DFT results

DFT-r2SCAN predicts that Ba₂RhTaO₆ (Fm3̄m) has an avg. Bader vol. (Ba) of 20.7 Å^3, an avg. Bader vol. (Rh) of 11.6 Å^3, an avg. Bader vol. (Ta) of 8.9 Å^3 and an avg. Bader vol. (O) of 11.8 Å^3.
DFT-r2SCAN gives La₉In₂Sn (P4/mmm) an avg. Bader vol. (La) of 29.7 Å^3, an avg. Bader vol. (In) of 41.2 Å^3 and an avg. Bader vol. (Sn) of 41.8 Å^3.
DFT-r2SCAN gives Mg₈Pd₂Al (C2/m) an avg. Bader vol. (Mg) of 9.1 Å^3, an avg. Bader vol. (Pd) of 50.3 Å^3 and an avg. Bader vol. (Al) of 53.1 Å^3.
DFT-r2SCAN gives La₂Ag₃Au (Pmm2) an avg. Bader vol. (La) of 23.1 Å^3, an avg. Bader vol. (Ag) of 24.7 Å^3 and an avg. Bader vol. (Au) of 27.4 Å^3.
DFT-r2SCAN gives Rb2ReO2F4 (Cmc21) an avg. Bader vol. (Rb) of 24.7 Å^3, an avg. Bader vol. (Re) of 9.7 Å^3, an avg. Bader vol. (O) of 16.0 Å^3 and an avg. Bader vol. (F) of 15.0 Å^3.
DFT-r2SCAN predicts that U₃Co₃Sb₄ (I4̄3d) has an avg. Bader vol. (U) of 21.0 Å^3, an avg. Bader vol. (Co) of 14.5 Å^3 and an avg. Bader vol. (Sb) of 25.0 Å^3.
DFT-r2SCAN predicts that YAu₂Si₂ (I4/mmm) has an avg. Bader vol. (Y) of 15.8 Å^3, an avg. Bader vol. (Au) of 22.0 Å^3 and an avg. Bader vol. (Si) of 16.0 Å^3.
r2SCAN+U gives CaLa₇Mn₈O₂₄ (Pm) an avg. Bader vol. (Ca) of 12.1 Å^3, an avg. Bader vol. (La) of 17.3 Å^3, an avg. Bader vol. (Mn) of 7.3 Å^3 and an avg. Bader vol. (O) of 11.9 Å^3.
r2SCAN+rVV10 predicts that C₆H₈FeN₁₀O₂S₂ (C2/c) has an avg. Bader vol. (Fe) of 8.8 Å^3, an avg. Bader vol. (C) of 9.7 Å^3, an avg. Bader vol. (O) of 17.8 Å^3, an avg. Bader vol. (N) of 13.5 Å^3, an avg. Bader vol. (H) of 3.7 Å^3 and an avg. Bader vol. (S) of 32.6 Å^3.
DFT-r2SCAN gives fluoborite (Mg₃(BO₃)F₃) an avg. Bader vol. (Mg) of 4.5 Å^3, an avg. Bader vol. (B) of 1.5 Å^3, an avg. Bader vol. (O) of 14.2 Å^3 and an avg. Bader vol. (F) of 14.5 Å^3.
DFT-r2SCAN predicts that NbFeNi₁₄ (P4/mmm) has an avg. Bader vol. (Nb) of 11.9 Å^3, an avg. Bader vol. (Fe) of 10.1 Å^3 and an avg. Bader vol. (Ni) of 11.0 Å^3.
DFT-r2SCAN predicts that MgFePt₆ (P4/mmm) has an avg. Bader vol. (Mg) of 4.9 Å^3, an avg. Bader vol. (Fe) of 9.4 Å^3 and an avg. Bader vol. (Pt) of 17.5 Å^3.